{"formula": "K2TaVO6", "sg": "Fm-3m", "xc": "r²SCAN", "remark": "doubtful", "CBM effective mass [m_0]": 0.47}